Calculated properties

r²SCAN predicts that an O atom (bonded to 2 In, 1 Ga and 1 Zn at 1.90 to 2.28 Å) in a-InGaZnO₄ (cooling rate 270 K/ps) (defect-free, quenched sample 7) (remark: such values missed their lab check; a learned potential made the glass; the sign means little, as η is near 1) has a quadrupole coupling C_Q of ¹⁷O of 1.98 MHz and a field-gradient asymmetry η of 0.90.
r2SCAN with semicore states predicts that an O atom (bonded to 2 Ga and 1 Zn at 1.85 to 2.01 Å) in amorphous In-Ga-Zn oxide (In:Ga:Zn = 1:3:2) (defect-free, quenched sample 2) (remark: such values missed their lab check; a learned potential made the glass) has a quadrupole coupling C_Q of ¹⁷O of 4.32 MHz.
HSE06 on r2SCAN geometries gives an O atom (of a hydroxyl; neighbours Zn at 1.89 Å (which has 4 O), Zn at 2.13 Å (6 O); H at 0.967 Å; 0.97 Å from the defect) at interstitial H (charge -1; as a hydroxyl; nearest metals Ga at 2.3 Å, Zn at 2.3 Å, Zn at 2.4 Å, Zn at 2.6 Å and Zn at 2.7 Å) in amorphous Ga-Zn-O with Ga:Zn = 1:2 (remark: such values missed their lab check; a learned potential made the glass; metals trap two of the electrons, and in HSE06 such forms are almost never as stable as charge +1; includes a lasting rearrangement of the glass) a quadrupole coupling C_Q of ¹⁷O of -6.13 MHz and a field-gradient asymmetry η of 0.74.
LAK on r2SCAN geometries gives an O atom (bonded to 4 Zn; 3.91 Å from the defect) at interstitial H (charge +1; as a hydroxyl; nearest metals Zn at 2.5 Å, Zn at 2.5 Å, Zn at 2.5 Å, Zn at 2.6 Å and Zn at 2.7 Å) in amorphous In-Zn-O with In:Zn = 1:5 (remark: such values missed their lab check; a learned potential made the glass; the sign means little, as η is near 1) a quadrupole coupling C_Q of ¹⁷O of -1.61 MHz.
HSE06 on r2SCAN geometries predicts that an O atom (bonded to 3 In and 1 Zn at 2.00 to 2.24 Å) in non-crystalline In–Ga–Zn oxide with [In]:[Ga]:[Zn] = 5:1:6 (defect-free, quenched sample 1) (remark: such values missed their lab check; a learned potential made the glass) has a quadrupole coupling C_Q of ¹⁷O of -2.23 MHz.
r²SCAN gives an O atom (bonded to 3 In and 1 Zn; 3.11 Å from the defect) at an O vacancy holding one H (charge -1; as H on metal; the missing O was bonded to 4 Zn; nearest metals Zn at 1.5 Å, Zn at 1.7 Å, In at 2.1 Å, Zn at 2.7 Å and Zn at 3.3 Å) in non-crystalline In–Ga–Zn oxide with [In]:[Ga]:[Zn] = 1:1:4 (remark: such values missed their lab check; a learned potential made the glass; it may ionize in a larger cell; metals trap two of the electrons, and in HSE06 such forms are almost never as stable as charge +1) a quadrupole coupling C_Q of ¹⁷O of -2.23 MHz and a field-gradient asymmetry η of 0.39.
r²SCAN predicts that an O atom (bonded to 1 In and 2 Ga at 1.85 to 2.09 Å) in non-crystalline In–Ga–Zn oxide with [In]:[Ga]:[Zn] = 2:2:1 (defect-free, quenched sample 5) (remark: such values missed their lab check; a learned potential made the glass) has a quadrupole coupling C_Q of ¹⁷O of 5.69 MHz and a field-gradient asymmetry η of 0.28.
HSE06 on r2SCAN geometries predicts that an O atom (bonded to 2 In and 1 Ga at 1.84 to 2.16 Å) in amorphous In-Ga-O with In:Ga = 1:1 (defect-free, quenched sample 1) (remark: such values missed their lab check; a learned potential made the glass) has a quadrupole coupling C_Q of ¹⁷O of 4.05 MHz.
HSE06 on r2SCAN geometries gives an O atom (bonded to 3 In and 1 Zn; 3.23 Å from the defect) at an O vacancy (charge 0; the missing O was bonded to 4 In; nearest metals In at 1.7 Å, In at 1.9 Å, In at 2.1 Å, In at 2.6 Å and Zn at 3.2 Å) in non-crystalline In–Ga–Zn oxide with [In]:[Ga]:[Zn] = 5:1:3 (remark: such values missed their lab check; a learned potential made the glass; it may ionize in a larger cell) a quadrupole coupling C_Q of ¹⁷O of 2.26 MHz.
r2SCAN with semicore states predicts that an O atom (bonded to 2 Ga and 1 Zn at 1.81 to 1.98 Å) in amorphous Ga-Zn-O with Ga:Zn = 1:1 (defect-free, quenched sample 1) (remark: such values missed their lab check; a learned potential made the glass) has a quadrupole coupling C_Q of ¹⁷O of 4.86 MHz.
LAK on r2SCAN geometries gives an O atom (bonded to 1 In, 1 Ga and 2 Zn; 2.92 Å from the defect) at an O vacancy (charge +2; the missing O was bonded to 1 Ga and 2 Zn; nearest metals Zn at 2.4 Å, Zn at 2.5 Å, Ga at 3.0 Å, Zn at 3.6 Å and Zn at 3.6 Å) in non-crystalline In–Ga–Zn oxide with [In]:[Ga]:[Zn] = 1:1:2 (remark: such values missed their lab check; a learned potential made the glass) a quadrupole coupling C_Q of ¹⁷O of -2.84 MHz.
HSE06 on r2SCAN geometries gives an O atom (bonded to 3 Ga; 2.97 Å from the defect) at an O vacancy holding one H (charge -1; as H on metal; the missing O was bonded to 3 Ga; nearest metals Ga at 1.6 Å, Ga at 1.6 Å, Ga at 2.1 Å, Ga at 3.3 Å and Ga at 3.4 Å) in a-Ga₂O₃ (remark: such values missed their lab check; a learned potential made the glass; metals trap two of the electrons, and in HSE06 such forms are almost never as stable as charge +1) a quadrupole coupling C_Q of ¹⁷O of 5.89 MHz.
LAK on r2SCAN geometries gives an O atom (bonded to 2 In and 1 Zn; 3.54 Å from the defect) at interstitial H (charge +1; as a hydroxyl; nearest metals Ga at 2.5 Å, Zn at 2.6 Å, In at 2.7 Å, Zn at 2.8 Å and In at 3.0 Å) in amorphous In-Ga-Zn oxide (In:Ga:Zn = 2:1:1) (remark: such values missed their lab check; a learned potential made the glass; includes a lasting rearrangement of the glass) a quadrupole coupling C_Q of ¹⁷O of 2.96 MHz.
r²SCAN gives an O atom (bonded to 2 In and 1 Ga; 1.62 Å from the defect) at an O vacancy holding two H (charge +2; as one H on metal and a hydroxyl; the missing O was bonded to 1 In, 2 Ga and 1 Zn; nearest metals Ga at 1.7 Å, Ga at 2.2 Å, In at 2.4 Å, Zn at 2.5 Å and Zn at 3.6 Å) in non-crystalline In–Ga–Zn oxide with [In]:[Ga]:[Zn] = 1:2:1 (remark: such values missed their lab check; a learned potential made the glass) a quadrupole coupling C_Q of ¹⁷O of 4.14 MHz and a field-gradient asymmetry η of 0.55.
r²SCAN predicts that an O atom (bonded to 3 Ga; 3.25 Å from the defect) at interstitial H (charge +1; as a hydroxyl; nearest metals Ga at 2.4 Å, Ga at 2.6 Å, Ga at 2.6 Å, Ga at 2.8 Å and Ga at 3.4 Å) in amorphous Ga-Zn-O with Ga:Zn = 5:1 (remark: such values missed their lab check; a learned potential made the glass; includes a lasting rearrangement of the glass) has a quadrupole coupling C_Q of ¹⁷O of 4.28 MHz and a field-gradient asymmetry η of 0.87.
LAK on r2SCAN geometries predicts that an O atom (bonded to 2 In and 2 Ga at 1.90 to 2.19 Å) in amorphous In-Ga oxide (In:Ga = 3:1) (defect-free, quenched sample 1) (remark: such values missed their lab check; a learned potential made the glass) has a quadrupole coupling C_Q of ¹⁷O of 2.24 MHz.
LAK on r2SCAN geometries gives an O atom (bonded to 3 In and 1 Zn; 3.52 Å from the defect) at an O vacancy (charge +2; the missing O was bonded to 4 In; nearest metals In at 2.3 Å, In at 2.4 Å, In at 2.4 Å, In at 2.8 Å and In at 3.4 Å) in non-crystalline In–Ga–Zn oxide with [In]:[Ga]:[Zn] = 10:1:1 (remark: such values missed their lab check; a learned potential made the glass) a quadrupole coupling C_Q of ¹⁷O of 2.60 MHz.
r²SCAN predicts that an O atom (bonded to 2 Ga and 1 Zn at 1.85 to 1.89 Å) in non-crystalline In–Ga–Zn oxide with [In]:[Ga]:[Zn] = 4:2:3 (defect-free, quenched sample 6) (remark: such values missed their lab check; a learned potential made the glass) has a quadrupole coupling C_Q of ¹⁷O of 4.81 MHz and a field-gradient asymmetry η of 0.27.
HSE06 on r2SCAN geometries gives an O atom (bonded to 2 Ga and 1 Zn; 3.89 Å from the defect) at an O vacancy (charge +2; the missing O was bonded to 3 Ga; nearest metals Ga at 2.2 Å, Ga at 2.2 Å, Ga at 2.8 Å, Ga at 3.3 Å and Zn at 3.4 Å) in amorphous Ga-Zn-O with Ga:Zn = 2:1 (remark: such values missed their lab check; a learned potential made the glass; includes a lasting rearrangement of the glass) a quadrupole coupling C_Q of ¹⁷O of 6.14 MHz.
r²SCAN gives an O atom (bonded to 4 Zn; 2.62 Å from the defect) at interstitial H (charge +1; as a hydroxyl; nearest metals Zn at 2.3 Å, Zn at 2.4 Å, Zn at 2.4 Å, Zn at 2.6 Å and Zn at 2.6 Å) in amorphous In-Zn-O with In:Zn = 1:3 (remark: such values missed their lab check; a learned potential made the glass) a quadrupole coupling C_Q of ¹⁷O of 1.75 MHz and a field-gradient asymmetry η of 0.55.
HSE06 on r2SCAN geometries gives an O atom (bonded to 2 In and 2 Ga at 1.87 to 2.57 Å) in amorphous In-Ga-O with In:Ga = 1:5 (defect-free, quenched sample 2) (remark: such values missed their lab check; a learned potential made the glass) a quadrupole coupling C_Q of ¹⁷O of 3.48 MHz.
r²SCAN gives an O atom (bonded to 2 In and 3 Zn; to 2 In and 2 Zn without the defect; 2.66 Å from the defect) at interstitial H (charge -1; as H on metal; nearest metals In at 1.8 Å, Zn at 1.9 Å, Ga at 2.7 Å, In at 2.9 Å and In at 3.3 Å) in non-crystalline In–Ga–Zn oxide with [In]:[Ga]:[Zn] = 3:1:1 (remark: such values missed their lab check; a learned potential made the glass; usually not the lowest form at this charge) a quadrupole coupling C_Q of ¹⁷O of 2.51 MHz and a field-gradient asymmetry η of 0.82.
HSE06 on r2SCAN geometries predicts that an O atom (bonded to 2 In, 1 Ga and 1 Zn; 3.14 Å from the defect) at an O vacancy holding one H (charge +1; as H on metal; the missing O was bonded to 2 In and 1 Ga; nearest metals In at 2.0 Å, In at 2.4 Å, Ga at 2.4 Å, Ga at 3.2 Å and Zn at 3.5 Å) in non-crystalline In–Ga–Zn oxide with [In]:[Ga]:[Zn] = 3:1:2 (remark: such values missed their lab check; a learned potential made the glass; the sign means little, as η is near 1) has a quadrupole coupling C_Q of ¹⁷O of 1.97 MHz.
HSE06 on r2SCAN geometries predicts that an O atom (bonded to 1 In and 3 Ga; to 1 In and 2 Ga without the defect; 3.59 Å from the defect) at an O vacancy holding one H (charge -1; as H on metal; the missing O was bonded to 2 In and 2 Ga; nearest metals Ga at 1.9 Å, Ga at 2.4 Å, In at 2.5 Å, In at 2.6 Å and In at 2.7 Å) in amorphous In-Ga-O with In:Ga = 1:2 (remark: such values missed their lab check; a learned potential made the glass; metals trap two of the electrons, and in HSE06 such forms are almost never as stable as charge +1) has a quadrupole coupling C_Q of ¹⁷O of -2.39 MHz.
LAK on r2SCAN geometries predicts that an O atom (bonded to 1 Ga and 3 Zn at 1.83 to 2.18 Å) in amorphous Ga-Zn-O with Ga:Zn = 1:5 (defect-free, quenched sample 1) (remark: such values missed their lab check; a learned potential made the glass) has a quadrupole coupling C_Q of ¹⁷O of -2.80 MHz.
HSE06 on r2SCAN geometries gives an O atom (bonded to 2 In and 1 Ga; 3.56 Å from the defect) at an O vacancy (charge +2; the missing O was bonded to 2 In and 1 Ga; nearest metals Ga at 2.2 Å, In at 2.5 Å, In at 2.6 Å, Ga at 3.1 Å and In at 3.4 Å) in non-crystalline In–Ga–Zn oxide with [In]:[Ga]:[Zn] = 1:4:1 (remark: such values missed their lab check; a learned potential made the glass) a quadrupole coupling C_Q of ¹⁷O of 5.21 MHz.